- tetragonal As2 Mg1 Pd5 Y1 [P4/mmm, #123]: MACE-MPA-0 (machine-learned potential) E$_f$ -0.7 eV per atom
- trigonal Au4 In3 Sb3 [P3m1, #156]: DFT-r2SCAN electronic density of states near the Fermi level (within about 0.4 eV) 0.338 states/eV per atom